| Compound | Space group | System | Theory | Mean separation ⟨d⟩ between manganese and its 6 closest neighbors [Å] | Mean separation ⟨d⟩ between iron and its 6 closest neighbors [Å] |
|---|---|---|---|---|---|
| MnFeS2O8 | C2/m | 1 + 1 superlattice | PBE | 2.218 | 2.160 |